According to r2SCAN+rVV10 shifted to the HSE06 gap, tetradymite-type Bi2TeSe2 has a zero-frequency electronic refractive index of 4.43, an ε∞ of 19.6, a 589 nm refractive index of 6.03, a long-wavelength birefringence of 0.209, a birefringence at 589 nm of 0.695 and a direct absorption onset at α = 1 μm⁻¹ of 1.36 eV.
At the r2SCAN+U level, MnSb4O6Cl2 (P212121) shows a width of the fully spin-polarized energy window below the VBM of 0.07 eV and an onset of opposite-spin states above the bottom of the conduction band of 0.01 eV.
At the DFT-r2SCAN level, Sc2CoCu2 (I4/mmm) shows a C_abs/V of a small sphere in water (400–700 nm) of 14 μm²/μm³ and a C_abs/V of a small sphere in water (700–1350 nm) of 7.5 μm²/μm³.
According to DFT-r2SCAN, GdTa3O9 (C2/m) has a ∂Eg/∂p of 14.6 meV/GPa, a calculated hydrostatic deformation potential of the gap (dE_g/dlnV) of -2.90 eV, a calculated direct band gap deformation potential ∂Eg,dir/∂ln V of -3.08 eV, a d(log moment)/d(log volume) of 0.02 and a bulk modulus of elasticity of 198 GPa.